Calculated properties

According to PBE, FeB-type YNi (+3.38% shear deformation between [010] and [001]) has an average nearest-neighbor distance of 2.679 angstrom, a distance from yttrium to the closest atom in its first coordination shell of 2.866 angstrom and a distance from yttrium to the furthest atom in its first coordination sphere of 2.983 angstrom.
At the PBEsol level, wurtzite GaAs in P63mc (in the AlAs lattice) shows an average nearest-neighbor distance of 2.457 angstrom and an average distance from the Ga site to its 4 nearest neighbors of 2.459 angstrom.
At the PBE level, TiW2Ta2 in Cm (-3.6% uniaxial strain along [001], other dimensions held) shows an average nearest-neighbor distance of 2.712 angstrom, a distance from tungsten to the closest atom in its first coordination shell of 2.712 angstrom and a distance from tungsten to the furthest atom in its first coordination sphere of 3.285 angstrom.
At the PBE level, TaNbCN in P-6 (+2% uniaxial strain along [0001], other dimensions held) shows an average nearest-neighbor distance of 2.116 angstrom, a distance from carbon to the closest atom in its first coordination shell of 2.118 angstrom and a distance from carbon to the furthest atom in its first coordination sphere of 2.191 angstrom.
According to PBEsol, ordered GaP0.5As0.5 in Pmn21 (uniaxial ε_[010] = +2.4%, ε⊥ = 0) has an average nearest-neighbor distance of 2.397 angstrom, a distance from gallium to the closest atom in its first coordination shell of 2.382 angstrom and a distance from gallium to the furthest atom in its first coordination sphere of 2.478 angstrom.
According to PBEsol, GeSi3 in Fmm2 (-1.5% uniaxial strain along [001], other dimensions held) has an average nearest-neighbor distance of 2.355 angstrom, a distance from germanium to the closest atom in its first coordination shell of 2.375 angstrom and a distance from germanium to the furthest atom in its first coordination sphere of 2.422 angstrom.
At the PBE level, MgB2TiO6 in R-3 (ε_biax = +1.6% in the (11-20) plane, all other strains zero) shows an average nearest-neighbor distance of 1.529 angstrom, a distance from oxygen to the closest atom in its first coordination shell of 1.390 angstrom and a distance from oxygen to the furthest atom in its first coordination sphere of 1.392 angstrom.
At the PBE level, SiO2 in Imma (ε_biax = +1.6% in the (100) plane, all other strains zero) shows an average nearest-neighbor distance of 1.633 angstrom, a distance from oxygen to the closest atom in its first coordination shell of 1.631 angstrom and a distance from oxygen to the furthest atom in its first coordination sphere of 1.636 angstrom.
At the PBEsol level, ordered Ge0.75Si0.25 in P3m1 (uniaxial ε_[11-20] = +3.6%, ε⊥ = 0) shows an average nearest-neighbor distance of 2.442 angstrom, a distance from germanium to the closest atom in its first coordination shell of 2.431 angstrom and a distance from germanium to the furthest atom in its first coordination sphere of 2.489 angstrom.
According to PBE, GeSi13 in R3m (ε_biax = +2% in the (0001) plane, all other strains zero) has an average nearest-neighbor distance of 2.386 angstrom, a distance from silicon to the closest atom in its first coordination shell of 2.375 angstrom and a distance from silicon to the furthest atom in its first coordination sphere of 2.440 angstrom.
At the PBE level, RhBi in P63/mmc (in the PtBi lattice) shows an average nearest-neighbor distance of 2.847 angstrom and an average distance from the Rh site to its 8 nearest neighbors of 2.880 angstrom.
According to PBEsol, an atomically thin sheet of ordered PtS0.5Te0.5 (uniaxial strain εxx = -0.5%, x ∥ shortest lattice vector) has an average nearest-neighbor distance of 2.449 angstrom, a vertical distance between the top and bottom atoms of 3.881 angstrom, a distance from tellurium to the closest atom in its first coordination shell of 2.576 angstrom, a distance from tellurium to the furthest atom in its first coordination sphere of 2.577 angstrom and an in-plane lateral strain of 0.296 %.
At the LDA level, BaSrTe2O6 in Pm (ε_biax = +3% in the (001) plane, all other strains zero) shows an average nearest-neighbor distance of 2.048 angstrom, a distance from oxygen to the closest atom in its first coordination shell of 1.886 angstrom and a distance from oxygen to the furthest atom in its first coordination sphere of 1.902 angstrom.
At the r2SCAN level, Sr3HfMn2O9 in P4mm (ε_biax = -2.25% in the (001) plane, all other strains zero) shows an average nearest-neighbor distance of 2.040 angstrom, a distance from strontium to the closest atom in its first coordination shell of 2.607 angstrom and a distance from strontium to the furthest atom in its first coordination sphere of 2.978 angstrom.
At the PBEsol level, BAs in F-43m (in the BP lattice) shows an average nearest-neighbor distance of 1.957 angstrom and an average distance from the As site to its 4 nearest neighbors of 1.957 angstrom.
According to PBE, Fe5CuSe6 in R-3 (+1.5% biaxial strain in the (0001) plane, other dimensions held) has an average nearest-neighbor distance of 2.484 angstrom, a distance from iron to the closest atom in its first coordination shell of 2.417 angstrom and a distance from iron to the furthest atom in its first coordination sphere of 2.643 angstrom.
At the rVV10 level, PdS2 in Pbca (in the PdSe2 lattice) shows an average nearest-neighbor distance of 2.287 angstrom and an average distance from the S site to its 4 nearest neighbors of 2.548 angstrom.
According to PBE, Cs2Ba2Cl3Br3 in P-4m2 (in the Cs2Pb2Cl3Br3 lattice) has an average nearest-neighbor distance of 3.104 angstrom and an average distance from the Ba site to its 6 nearest neighbors of 2.987 angstrom.
At the PBE level, Li3ScAs2Mo2O14 in P-1 (in the Li3AlAs2Mo2O14 lattice) shows an average nearest-neighbor distance of 1.793 angstrom and an average distance from the Sc site to its 6 nearest neighbors of 2.074 angstrom.
According to r²SCAN+D3(BJ), Al4N3Sb in P3m1 has an average nearest-neighbor distance of 2.062 angstrom, a lattice constant a of 3.133 angstrom and a mean distance between the Sb site and its first-shell neighbors of 2.966 angstrom.
At the PBE level, Na2O in Pnma (uniaxial ε_[100] = +3%, ε⊥ = 0) shows an average nearest-neighbor distance of 2.384 angstrom, a distance from sodium to the closest atom in its first coordination shell of 2.376 angstrom and a distance from sodium to the furthest atom in its first coordination sphere of 2.543 angstrom.
At the r2SCAN level, defect chalcopyrite ZnGa2S4 (ε_biax = +2% in the (001) plane, all other strains zero) shows an average nearest-neighbor distance of 2.305 angstrom, a distance from gallium to the closest atom in its first coordination shell of 2.293 angstrom and a distance from gallium to the furthest atom in its first coordination sphere of 2.304 angstrom.
According to PBE, NbRu3O8 in Cmmm (+2% biaxial strain in the (100) plane, other dimensions held) has an average nearest-neighbor distance of 1.986 angstrom, a distance from oxygen to the closest atom in its first coordination shell of 1.910 angstrom and a distance from oxygen to the furthest atom in its first coordination sphere of 2.079 angstrom.
According to r2SCAN, PbSe in Fm-3m (in the PbS lattice) has an average nearest-neighbor distance of 2.984 angstrom and an average distance from the Se site to its 6 nearest neighbors of 2.984 angstrom.